1. Ca$_5$SrP$_3$At$_3$ in Cm: r2SCAN crystal density 4.400 g/cm3, mean distance to the closest neighbouring atom 3.015 Å, a 7.575 Å, cell parameter along the b axis 13.12 Å, cell length c 8.082 Å, cell angle beta (conventional cell) 108.2 deg
2. Cd$_2$PbSnSeTe$_3$ in Pm: r2SCAN crystal density 6.103 g/cm3, mean distance to the closest neighbouring atom 2.831 Å, a 7.689 Å, cell parameter along the b axis 4.437 Å, cell length c 8.458 Å, cell angle beta (conventional cell) 107.3 deg
3. Sr$_2$KO$_6$I in R$\bar{3}$, ε$_{biax}$ = +1.5% in the (11$\bar{2}$0) plane: r2SCAN (remark: doubtful: the cells may differ in a second way, such as a distortion that only some of them made, so their differences needn't come from the stated change) crystal density 4.667 g/cm3, mean distance to the closest neighbouring atom 2.071 Å, minimum distance from K to its nearest neighbors 2.494 Å, maximum first-shell bond length around potassium 2.681 Å, lattice strain perpendicular to the (11$\bar{2}$0) planes -2.051 %
4. GaAgCa$_2$ in Fm$\bar{3}$m: r2SCAN crystal density 4.338 g/cm3, mean distance to the closest neighbouring atom 3.176 Å, a 7.335 Å, mean distance between the gallium site and the 8 closest atoms 3.176 Å
5. Ag$_3$Pd in P6$_3$/mmc: r2SCAN crystal density 10.74 g/cm3, mean distance to the closest neighbouring atom 2.845 Å, a 5.724 Å, cell length c 4.686 Å, shortest Pd–X distance (X any atom) 2.860 Å
6. Al$_3$RhCo$_2$ in P4/mmm: r2SCAN crystal density 6.969 g/cm3, mean distance to the closest neighbouring atom 2.479 Å, a 2.896 Å, cell length c 8.575 Å, mean distance between the rhodium site and the 8 closest atoms 2.560 Å
7. VGeP in I4mm: r2SCAN crystal density 6.384 g/cm3, mean distance to the closest neighbouring atom 2.498 Å, a 3.165 Å, cell length c 8.028 Å, mean distance between the phosphorus site and the 10 closest atoms 2.617 Å
8. AlYO$_3$ in R$\bar{3}$c: PBEsol crystal density 5.417 g/cm3, mean distance to the closest neighbouring atom 1.956 Å, a 5.257 Å, cell length c 12.60 Å, mean distance between the yttrium site and the 12 closest atoms 2.625 Å; vs expt.: AlYO3 (orthorhombic perovskite, Pnma): density = 5.35 g/cm³
9. CaHg4S3Te2 in R3m: r2SCAN crystal density 6.433 g/cm3, mean distance to the closest neighbouring atom 2.659 Å, a 4.383 Å, cell length c 55.57 Å, mean distance between the calcium site and the 4 closest atoms 2.983 Å
10. YZn2Ge in Amm2: r2SCAN crystal density 6.511 g/cm3, mean distance to the closest neighbouring atom 2.649 Å, a 6.537 Å, cell parameter along the b axis 4.321 Å, cell length c 10.55 Å, mean distance between the germanium site and the 5 closest atoms 2.706 Å
11. tetragonal IrV: r2SCAN crystal density 14.80 g/cm3, mean distance to the closest neighbouring atom 2.657 Å, a 2.738 Å, cell length c 3.641 Å, mean distance between the iridium site and the 12 closest atoms 2.684 Å; vs expt.: a = 2.74, c = 3.68 Å (tetragonally distorted CsCl type)
12. YMgB4 in P6/mmm, 2 + 2 superlattice: r2SCAN crystal density 3.993 g/cm3, mean distance to the closest neighbouring atom 2.093 Å, a 3.191 Å, cell length c 14.75 Å, avg. distance from Y to its 12 NNs 2.680 Å, avg. distance from Mg to its 12 NNs 2.535 Å
13. CaWSeO3 in P1: PBEsol crystal density 5.757 g/cm3, mean distance to the closest neighbouring atom 1.975 Å, a 5.857 Å, cell parameter along the b axis 5.997 Å, cell length c 6.600 Å, average distance from O to the nearest atom 1.788 Å
14. Au2InGaO4 in Pmma: r2SCAN crystal density 9.992 g/cm3, mean distance to the closest neighbouring atom 2.039 Å, a 12.32 Å, cell parameter along the b axis 3.154 Å, cell length c 5.495 Å, mean distance between the gold site and the 2 closest atoms 2.068 Å
15. CsRbH2I4 in I422: r2SCAN crystal density 3.707 g/cm3, mean distance to the closest neighbouring atom 2.412 Å, a 8.305 Å, cell length c 9.456 Å, d$_{avg}$ (I site to first-shell neighbours) 1.914 Å
16. KNa2SbS2Se2 in Fmm2: r2SCAN crystal density 3.267 g/cm3, mean distance to the closest neighbouring atom 2.611 Å, a 9.709 Å, cell parameter along the b axis 10.92 Å, cell length c 8.222 Å, avg. distance from Na to its 6 NNs 3.092 Å